Computed values

crystal, space group, case, functional, remark, result
scheelite-type potassium perruthenate, -, -, r2SCAN, -, bulk modulus K 26 GPa
Cu2HgO4, I41/a, -, r²SCAN+U, -, ρ_calc 8.38 g/cm^3; energy relative to competing phases 63 meV atom⁻¹
Sc5Sn4, Pnma, -, r2SCAN, -, bulk modulus K 70 GPa
Ag2GeSeS2, Imm2, (100)-oriented surface, r²SCAN+rVV10, -, specific surface energy 0.38 J/m2
cubic HfO2, Fm-3m, neutral O vacancy, r2SCAN, -, net moment change per monovacancy (ΔM_vac) 0.00 μB
CuHg2InS4, I-42m, "(001)-oriented surface, slab: large", the study of adsorption in HSE06 (starting from r²SCAN's structures), -, H adsorption energy (HSE06) 1.09 eV
FeCo3Al2, P4/mmm, -, r2SCAN, -, maximum local magnetic moment 3.03 μB; magnetization 0.89 T; modulus of the electron spin polarization P(E_F) 40 %; energy advantage of parallel spin alignment over the best alternative arrangement 21 meV per magnetic atom
Cd5Te4S, R3m, "neutral Cd vacancy (V_Cd), in the cadmium-rich limit", r²SCAN+rVV10, -, formation enthalpy 2.42 eV
BaPr2CuO5, P4/mbm, -, r²SCAN+rVV10, -, V/N 14.8 Å³ per atom
Na2SnBi, Pbcm, -, r²SCAN+rVV10, -, shear modulus G 10 GPa; tensile modulus 25 GPa
Ca3PI3, I4132, -, HSE06, -, calculated E_g 2.97 eV
ThCo2Ni3, Cmmm, (010)-oriented surface, r2SCAN, -, carbon adsorption energy calculated with the r²SCAN functional 1.583 eV; adsorption energy of CH3 calculated with the r²SCAN functional -0.30 eV; E_ads(C) − E_ads(CH3) (r²SCAN) 1.89 eV
MgPdAl, P63/mmc, -, r2SCAN, -, ρ_calc 5.44 g/cm^3; energy relative to competing phases 55 meV atom⁻¹; atomization energy per atom 3.75 eV per atom; N(E_F) 0.28 per eV per atom
lutetium disilicide, I4/mmm, -, r2SCAN, the magnetic order is undecided, maximum local magnetic moment 0.10 μB; magnetization 0.05 T; modulus of the electron spin polarization P(E_F) 14 %; energy advantage of parallel spin alignment over the best alternative arrangement 0.0 meV per magnetic atom
Li3YN2, Ia-3, -, HSE06, -, calculated E_g 3.01 eV
LaIrO4, P21/c, (100)-oriented surface, r2SCAN, -, ΔE_ads of undissociated H2 at the r²SCAN level -0.09 eV